Computed values

| Formula | Space group | System | Method | Electron affinity (EA) [eV] |
|---|---|---|---|---|
| CdI2 | - | Zn substituting for Cd in a sheet, 1 in 16 | HSE06 | 3.6 |
| (100) SrHN surface | Cmcm | 12.9 Å film | TM | 1.4 |